Calculated properties

## Sr3Mn2RhO9 (P-3m1)
r2SCAN+U results
formation enthalpy: -2.29 eV atom⁻¹

## Ir2La2Si (C2/c)
DFT (r2SCAN) results
formation enthalpy: -0.92 eV atom⁻¹

## PuTl3K2O6 (C2/m)
DFT (r2SCAN) results
density of states effective mass for electrons: 2.9 m_e
effective density of states in the conduction band at 300 K: 1.3e+20 cm⁻³
separation between the lowest conduction band and the next one of the same spin: 0.04 eV
effective mass of a hole (m*h): 1.1 m_e
valence-band density-of-states effective mass: 1.1 m_e
effective density of states in the valence band at 300 K: 3.1e+19 cm⁻³

## In4Pt4La3 (Immm)
DFT (r2SCAN) results
Drude plasma energy ħΩ_p: 3.37 eV
root mean square (RMS) electron velocity on the Fermi surface: 4.60 ×10⁵ m/s
bulk resistivity × electron mean free path: 21.3 ×10⁻¹⁶ Ω m²
ħω_p,min: 2.71 eV
highest plasma frequency ωp in any direction: 4.25 eV
ρ × λ (best axis): 13.3 ×10⁻¹⁶ Ω m²

## GaBaF5 (P21)
hybrid DFT (HSE06) results
calculated min. direct gap: 8.39 eV
calculated band gap including spin-orbit coupling: 8.39 eV

## Mo7V (P4/mmm)
DFT (r2SCAN) results
450 nm reflectance: 58 %
550 nm reflectance: 58 %
633 nm reflectance: 61 %
650 nm reflectance: 61 %

## Y3MgNi (P21/m)
DFT (r2SCAN) results
resistivity–mean free path product along the worst axis: 67.3 ×10⁻¹⁶ Ω m²

## AuNi3Hf2 (P4mm)
DFT (r2SCAN) results
remark: metallic, and in good metals electrons carry most of the heat
bulk-to-shear modulus ratio: 2.78
longitudinal sound velocity: 4.36 km/s
transverse sound velocity: 2.15 km/s
mean sound speed: 2.41 km/s
Debye temperature: 291 K
minimal lattice thermal conductivity (k_min): 0.79 W/mK

## Mo8Fe (I4/mmm)
DFT (r2SCAN) results
total magnetic moment per atom: 0.00 μB/atom

## LaO2H2I (P21/m)
DFT (r2SCAN) results
mean Bader atomic volume of lanthanum: 19.3 Å3
mean Bader atomic volume of oxygen: 14.6 Å3
mean Bader atomic volume of hydrogen: 2.6 Å3
mean Bader atomic volume of iodine: 41.1 Å3

## Pd2AlSn (P4/mmm)
DFT (r2SCAN) results
ε″ (interband, 3 eV): 8.7
ε″ (interband, 5 eV): 7.4

## AgPSe3F6 (C2/m)
r2SCAN+rVV10 results
in-plane electron effective mass: 2.6 m_e
density of states effective mass for electrons: 2.7 m_e
effective density of states in the conduction band at 300 K: 1.1e+20 cm⁻³
energy separation to the next conduction band: 0.16 eV
effective mass of a hole (m*h): 3.2 m_e
in-plane hole effective mass: 2.6 m_e

## Au12Ag3Mn (P4/mmm)
DFT (r2SCAN) results
density of states at the Fermi level with spin-orbit coupling: 0.29 per eV per atom

## Mg4Pt5Ga (P4/mmm)
DFT (r2SCAN) results
closest Pt–Ga contact distance: 2.63 angstrom
closest Mg–Pt contact distance: 2.73 angstrom

## AlZn3Hf4 (Pmm2)
DFT (r2SCAN) results
resistivity–mean free path product along the worst axis: 35.1 ×10⁻¹⁶ Ω m²

## Ru2La5 (C2/c)
DFT (r2SCAN) results
elastic constant C44: 15.7 GPa
elastic constant C55: 14.8 GPa
elastic constant C66: 10.3 GPa
elastic constant C15: 0.5 GPa
elastic constant C25: -3.8 GPa
elastic constant C35: -7.1 GPa

## NiCo8Y3 (R-3m)
DFT (r2SCAN) results
mean Bader atomic volume of yttrium: 14.6 Å3
mean Bader atomic volume of cobalt: 14.6 Å3
mean Bader atomic volume of nickel: 15.9 Å3

## AlRuMnNb (F-43m)
DFT (r2SCAN) results
volume-normalised absorption cross-section of a small spherical particle in water over 400–700 nm: 9.6 μm²/μm³
volume-normalised absorption cross-section of a small spherical particle in water over 700–1350 nm: 4.6 μm²/μm³

## Th2N2Se (P-3m1)
r2SCAN shifted to the HSE06 gap results
calculated optical absorption onset relative to Eg: 0.76 eV
direct absorption onset at α = 10 μm⁻¹: 3.87 eV
α at 589 nm (direct transitions only): 0.00 per μm
theoretical maximum power conversion efficiency of a 0.5 μm thick solar cell from direct absorption: 5.4 %

## Rb2KWO3F3 (Fmm2)
hybrid DFT (HSE06) results
calculated min. direct gap: 5.05 eV
calculated band gap including spin-orbit coupling: 4.92 eV
calculated lowest direct bandgap including spin-orbit interaction: 5.01 eV

## La2MgAu4Sn3 (P-4m2)
DFT (r2SCAN) results
Drude plasma energy ħΩ_p: 4.12 eV
root mean square (RMS) electron velocity on the Fermi surface: 6.63 ×10⁵ m/s
bulk resistivity × electron mean free path: 20.6 ×10⁻¹⁶ Ω m²
ħω_p,min: 3.87 eV
highest plasma frequency ωp in any direction: 4.24 eV
ρ × λ (best axis): 18.2 ×10⁻¹⁶ Ω m²

## BaIr4In2Sn4 (I-42m)
DFT (r2SCAN) results
abs(CQ) for In: 414 MHz
highest nuclear quadrupole resonance frequency of indium: 67.1 MHz
principal EFG component Vzz at the Sn site: -30.5 ×10²¹ V/m²
Sn quadrupolar asymmetry parameter ηQ: 0.11

## Li3SmTe3 (R-3)
r2SCAN+rVV10 results
closest Li–Te contact distance: 2.76 angstrom
closest Sm–Te contact distance: 3.13 angstrom

## CmPoBr (P4/nmm)
r2SCAN+rVV10 results
net magnetic moment: 7 μB per formula unit
magnetic polarization J: 0.92 T